Li$_{3}$Nb$_{7}$O$_{19}$ (space group P6$_{3}$) by hybrid DFT (HSE06) → calculated E$_{gap}$ 4.08 eV
Gd$_{8}$W$_{9}$Mo$_{3}$O$_{48}$ (space group R3) by hybrid DFT (HSE06) → calculated E$_{gap}$ 5.89 eV
nitrosonium hexafluorophosphate (space group P2$_{1}$2$_{1}$2$_{1}$) by r2SCAN+rVV10 → calculated E$_{gap}$ 3.12 eV
BaMgO$_{2}$ (space group P3$_{1}$21) by hybrid DFT (HSE06) → calculated E$_{gap}$ 4.71 eV